With one-shot HSE06 on r2SCAN+rVV10 orbitals and geometries, we obtain for a vacuum-separated HfO$_{2}$ (110) slab containing 8 cation layers and constructed from the monoclinic structure (space group P21/c) (1 O removed per 38 Å² of each surface, with 2 Cl added in place of each) (remark: not checked against measurements; the k-mesh can miss a band edge) an electron affinity E$_{vac}$ − E$_{C}$ (bulk E$_{C}$, avg. of both faces) of 3.84 eV.
Calculations on a vacuum-separated ZrO$_{2}$ (-111) slab containing 5 cation layers and constructed from the monoclinic structure (space group P21/c) (surface loading of 1 HF for every 44 Å² of each face) with one-shot HSE06 on r2SCAN+rVV10 orbitals and geometries (remark: not checked against measurements; sensitive to the arrangement of H; the k-mesh can miss a band edge) yield an electron affinity E$_{vac}$ − E$_{C}$ (bulk E$_{C}$, avg. of both faces) of 2.17 eV.
Calculations on a free-standing Hf$_{0.5}$Zr$_{0.5}$O$_{2}$ slab (parent phase: tetragonal P42/nmc, orientation: (001), cation layers: 6) (indices based on a 3.6 × 3.6 × 5.2 Å unit cell, layered Hf/Zr ordering, 2 adsorbed NH$_{3}$ per face, 26 Å² surface cell) with one-shot HSE06 on r2SCAN+rVV10 orbitals and geometries (remark: not checked against measurements; it may have no barrier to the lower form; sensitive to the arrangement of H; only metastable; the k-mesh can miss a band edge) yield an electron affinity E$_{vac}$ − E$_{C}$ (bulk E$_{C}$, avg. of both faces) of -0.64 eV.